transition-state theory on HSE06-D3(BJ)//r²SCAN+rVV10 run on hydroxylated m-ZrO2(-111), bridging OH coverage 4.5 nm⁻², reaction Ru(dmbd)(CO)3 → Ru(dmbd)(CO)2* + CO (Ru(dmbd)(CO)3 = tricarbonyl(2,3-dimethylbutadiene)ruthenium), 1.33 nm² cell, gas at 10 Pa (remark: r2SCAN+rVV10 missed its lab check on sticking probabilities) finished: base-10 logarithm of the per-site net rate in s⁻¹ at 150 °C, assuming no competing reactions = -8.3, base-10 logarithm of the per-site net rate in s⁻¹ at 250 °C, assuming no competing reactions = -7.1, base-10 logarithm of the per-site net rate in s⁻¹ at 350 °C, assuming no competing reactions = -6.3, base-10 logarithm of the per-site net rate in s⁻¹ at 450 °C, assuming no competing reactions = -5.6
transition-state theory on HSE06-D3(BJ)//r²SCAN+rVV10 run on amorphous WO3 with 4.1 OH per nm² (a model of tungsten's native oxide), reaction Ru(acac)2(CO)2 → Ru(acac)(CO)2* + acac* (Ru(acac)2(CO)2 = bis(acetylacetonato)dicarbonylruthenium), 1.46 nm² cell, gas at 10 Pa (remark: r2SCAN+rVV10 missed its lab check on sticking probabilities; one patch of a glass that a learned potential made; the product can fall back, so it assumes a further step that takes 1 s; with estimated vibrations) finished: base-10 logarithm of the per-site net rate in s⁻¹ at 150 °C, assuming no competing reactions = -16.2, base-10 logarithm of the per-site net rate in s⁻¹ at 250 °C, assuming no competing reactions = -16.1, base-10 logarithm of the per-site net rate in s⁻¹ at 350 °C, assuming no competing reactions = -16.1, base-10 logarithm of the per-site net rate in s⁻¹ at 450 °C, assuming no competing reactions = -16.1
HSE06+rVV10 on r²SCAN+rVV10 geometries run on Mg adatom on a free-standing InSe monolayer containing a single top-layer Se vacancy (remark: the same calculation in r2SCAN+rVV10 missed its lab check; a lower state that displaces an atom of the sheet isn't counted) finished: E_ads at the most favorable site, referenced to the isolated atom, positive for binding = 1.24 eV, ΔE at the most stable site, relative to an adatom on the defect-free sheet = -1.10 eV
ωB97X-D3(BJ) run on gas-phase ligand-exchange reaction TiF4 + AlCl3 → TiClF3 + AlCl2F finished: length of the first reactant's titanium–fluorine bond undergoing reaction = 1.74 angstrom, Mayer bond order (MBO) of the reactive Ti–F bond in the first reactant = 0.98, net charge on the Ti atom in reactant 1 by Hirshfeld partitioning = 0.84 e, bond distance d(Al–Cl) (reactant 2, reacting bond) = 2.07 angstrom, MBO of the reacting Al–Cl bond in reactant 2 = 1.27, Hirshfeld (stockholder) charge of aluminum in the second reactant = 0.54 e
B2GP-PLYP-D3(BJ)//ωB97X-D3(BJ) run on gas-phase dissociative electron attachment e⁻ + AlH2(iPr) → AlH(iPr)⁻ + H (remark: not checked against measurements) finished: reaction threshold energy from thermochemistry at 0 K = 2.55 eV
ωB97X-D3(BJ) run on gaseous C5Me5H⁺, doublet, cation of: pentamethylcyclopentadiene finished: lowest net charge of one CH3 group from Hirshfeld population analysis = 0.10 e, highest sum of Hirshfeld atomic charges within one CH3 group = 0.15 e, lowest Hirshfeld charge on any C atom not bonded to H = 0.04 e, most positive Hirshfeld partial charge on any carbon atom not bound to hydrogen = 0.10 e, q_Hirshfeld(CH group) = 0.06 e, lowest spin population on any one CH3 group from Hirshfeld analysis = 0.01
DFT-HSE06 run on cubic AlAs, chlorine-on-arsenic substitution (ClAs), with the pure elements as reservoirs (remark: not checked against measurements) finished: defect formation energy at mid-gap = 1.09 eV, thermodynamically stable charge state at EF = E_VBM + Eg/2 = 2 e, defect formation energy at the valence band maximum (q = +2) = -1.00 eV, defect formation energy at the valence band maximum (q = 0) = 1.92 eV
DFT-r2SCAN run on InGaZnO4 in the amorphous state, Ga atom (neighbours O at 1.87, 1.88, 1.90 and 1.95 Å; nearest metal In at 3.01 Å; 2.47 Å from the defect) at interstitial H (charge +1; as a hydroxyl; nearest metals Ga at 2.5 Å, In at 2.6 Å, In at 2.8 Å, Zn at 2.8 Å and Ga at 2.8 Å) (remark: not checked against measurements; a learned potential made the glass; without the cell's charged background, about 0.2 eV higher per unit of positive charge; with the core hole its sign may differ) finished: Ga 1s BE shift (initial state only) vs. mean Ga BE of the defect-free film = 0.65 eV, initial-state Ga 1s core-level shift (CLS) from the same atom's binding energy in the pristine structure = 0.45 eV
r²SCAN with semicore states run on non-crystalline In–Ga–Zn oxide with [In]:[Ga]:[Zn] = 1:3:2, O atom (bonded to 1 In, 1 Ga and 3 Zn at 2.01 to 2.31 Å), defect-free, quenched sample 3 (remark: such values missed their lab check; a learned potential made the glass) finished: C_Q(¹⁷O) = 1.68 MHz
rev-vdW-DF2 run on CH3CNCH3 on the Ni/Si-terminated (111) surface of NiSi finished: shortest interfacial C–Si bond, adsorbate C to surface Si = 1.91 angstrom, shortest interfacial N–Si bond, adsorbate N to surface Si = 1.84 angstrom, length of the C–C bond in the adsorbed state = 1.50 angstrom, max. C-N bond length (adsorbate) = 1.47 angstrom
r²SCAN on HSE06 geometries run on Si-I, iron in an interstitial position complexed with gallium on a lattice site (Fe_i–Ga_Si), charge 0, spin 3/2, about C3v symmetry, nucleus: Si with 4 Si at 2.34 to 2.39 Å and 1 Fe at 2.45 Å, 2.45 Å from the atom with the most spin, mean of 3 alike (remark: the isotropic part lacks core polarization) finished: isotropic hyperfine constant a(²⁹Si) = -4.91 MHz, b(²⁹Si) (A∥ = a + 2b) = 1.57 MHz
DFT-r2SCAN run on monoclinic HfO2 (P21/c), interstitial oxygen complexed with interstitial oxygen (O_i–O_i), charge -2, C1 symmetry, atom: one of the defect's two O, with 1 O and 3 Hf as neighbours finished: on-site force constant along the stiffest axis (all other atoms fixed) = 33.2 eV/Å², on-site force constant along the intermediate principal axis (all other atoms fixed) = 20.6 eV/Å², minimum principal value of the onsite force-constant tensor Φii (all other atoms clamped) = 13.6 eV/Å²
PBEsol on rescaled r²SCAN geometries (VASP) run on SiC (P63mc), substitutional N on the C site at the (5,3) triple Shockley stacking fault on the (0001) plane, 4H polytype, Zhdanov numbers counted towards the Si face, charge +1, relative to its hexagonal site in the bulk on the polar fault's lower-energy side (remark: not checked against measurements; uncertain by about 0.01 eV from the potential step across the fault) finished: relative energy of the site with local cubic stacking 0.9 Å from the fault midplane on the cation-face side = 0.236 eV, E_site (cubic stacking, 1.6 Å from the fault midplane toward the anion face) = 0.149 eV, E_site (cubic stacking, 4.1 Å from the fault midplane toward the anion face) = 0.087 eV
scalar-relativistic r²SCAN run on an isolated pair of neutral Ne and Ir atoms, lowest electronic state found, spin-unrestricted finished: expectation value of S² at a separation of 1.2 Å = 0.76, expectation value of S² at a separation of 1.3 Å = 0.76, expectation value of S² at a separation of 1.4 Å = 0.77, expectation value of S² at a separation of 1.5 Å = 0.77, expectation value of S² at a separation of 1.6 Å = 0.78, expectation value of S² at a separation of 1.8 Å = 0.95
r²SCAN+rVV10 on rescaled rev-vdW-DF2 geometries run on layer of atomic H on the Al/Ni-terminated NiAl(110) surface, 10.0 H atoms/nm² (remark: the same calculation in rev-vdW-DF2 missed its lab check on pure metals) finished: mean adsorption energy per H atom (H taken from gaseous ½ H2, negative if exothermic) = -0.36 eV
DFT-PBEsol run on Hf0.5Zr0.5O2:Ca (Pca2₁, 3.12% cation-site substitution, 1.56% of O sites vacant for charge balance), (001) film at -1% biaxial strain, one quasi-random Zr16Hf15CaO63 cell, uniform polarization reversal with oxygen crossing the cation planes, through Pbcm (remark: the same calculation in r2SCAN+rVV10 missed its lab check; real films switch at far lower fields) finished: intrinsic Ec from the steepest slope of the path (forward) = 18.5 MV/cm, homogeneous-switching coercive field from the path's steepest slope, backward = 19.8 MV/cm
RPBE//r²SCAN+rVV10 run on bare Al(111) following nitrogen adsorption, 10.9 × 10¹⁴ cm⁻² N added, removal of one surface atom as Al(g), 0.83 nm² cell (remark: not checked against measurements; a rebuilt layer, which a real surface needn't reach; an upper bound) finished: lowest removal energy found among the sites, with any ligands supplied by the surface = 4.10 eV
HSE06 (partly with r²SCAN force constants) + T-matrix and Boltzmann transport run on alpha-Ge, lithium on a lattice site (LiGe), charge -1, 2 unpaired electrons, no free-carrier scattering, 1e20 defects/cm³ (remark: the same calculation in r2SCAN missed its lab check on dopants that give free carriers; leaves out scattering by the defect's spin or reorientation; rough, as its electronic state depends on the k-points; rough, as an atom is too loosely held to be harmonic) finished: average phonon-defect scattering rate at 0.5 THz = 0.32 ns⁻¹, average phonon-defect scattering rate at 1 THz = 25 ns⁻¹, average phonon-defect scattering rate at 1.5 THz = 60 ns⁻¹, average phonon-defect scattering rate at 2 THz = 110 ns⁻¹, average phonon-defect scattering rate at 3 THz = 85 ns⁻¹, average phonon-defect scattering rate at 4 THz = 130 ns⁻¹
DFT-r2SCAN run on Σ31 (7-32)[11-2] symmetric tilt grain boundary in bcc W (remark: not checked against measurements) finished: work of separation of the interface = 5.22 J m⁻²
B2GP-PLYP-D3(BJ)//ωB97X-D3(BJ) run on the gas-phase dissociative electron attachment e⁻ + Ga(C5Me5) → Ga⁻ + C5Me5 (remark: not checked against measurements; an atom's spin-orbit lowering may be too small) finished: reaction threshold energy from thermochemistry at 0 K = 3.37 eV
r²SCAN with HSE06 band edges run on fluorite CeO2, barium-on-cerium substitution (BaCe), with the pure elements as reservoirs (remark: not checked against measurements) finished: defect formation energy at mid-gap = 6.23 eV, thermodynamically stable charge state at EF = E_VBM + Eg/2 = -2 e
r²SCAN+rVV10 run on short-circuited Pt(111)/wurtzite Al0.67Sc0.33N(0001)/Pt(111) capacitor, 8 cation planes thick, ordered alloy with zigzag chains of the rarer cation, fcc Pt strained to fit the film, abrupt single-domain model, with 1/3 N removed and 1/3 O added for each outermost cation at its top interface, polarized toward the top interface, planes counted from the interface that the polarization points away from (remark: not checked against measurements) finished: mean net Bader charge on the cations of cation layer 1 = 2.23 e, mean net Bader charge on the cations of cation layer 2 = 2.23 e, mean net Bader charge on the cations of cation layer 3 = 2.23 e, mean net Bader charge on the cations of cation layer 4 = 2.23 e, mean net Bader charge on the cations of cation layer 5 = 2.23 e, mean net Bader charge on the cations of cation layer 6 = 2.23 e
r²SCAN+rVV10 run on tetragonal (P42/nmc) ZrO2 with Ga on 3.12% of the cation sites and F on 1.56% of the anion sites, stress-free, one quasi-random Zr31GaO63F cell finished: average Born effective charge of Ga = 3.31 e, average Born effective charge of Zr = 5.42 e, average Born effective charge of O = -2.69 e, average Born effective charge of F = -1.64 e
HSE06 on r²SCAN geometries run on Ru atom inserted into amorphous HfO2, charge +3, Fermi level at mid-gap, mean over cells' lowest sites (remark: not checked against measurements; a learned potential made the glass) finished: incorporation energy relative to an isolated Ru atom = -2.83 eV